crystal  symmetry  functional  remark  formation enthalpy [eV atom⁻¹]
CaZn2Ga2  P4/nmm  SevenNet-l3i5 (machine-learned potential)  -  -0.4
FeRu3PtNi3  P-4m2  r²SCAN  doubtful: it includes the strain energy of another functional's geometry  0.1
NbCrCN  P3m1  PBE  -  -0.4
MgSnZnO3  P4mm  rev-vdW-DF2  -  -1.7
Li2NbSbO6  R3  PW91  doubtful: it includes the strain energy of another functional's geometry  -2.0
AuLi3  P4/mmm  optB88-vdW  doubtful: it includes the strain energy of another functional's geometry  0.0
ScAl2As3  P-6m2  PET-OMAD-S (machine-learned potential)  -  -0.6
ordered Mg0.25Zn0.75O  Cc  PBEsol  -  -1.8
Hf4S7Se  R3m  PBEsol  -  -1.6
AlB2-type WB2  P6/mmm  BLYP  -  0.1
ordered Hf0.5Zr0.5Se2  P2_1/c  r²SCAN  doubtful: it includes the strain energy of another functional's geometry  -1.4
V2Ta3C5  C2/m  PBE  -  -0.5
HfWN2  P-6m2  SevenNet-0 (machine-learned potential)  -  -0.9
HfTa4C5  Immm  r²SCAN  -  -0.8
ordered Rb3P0.5As0.5  P-6m2  LDA  doubtful: it includes the strain energy of another functional's geometry  -0.2
Pd6Si2Ge  P3  PW91  doubtful: it includes the strain energy of another functional's geometry  -0.6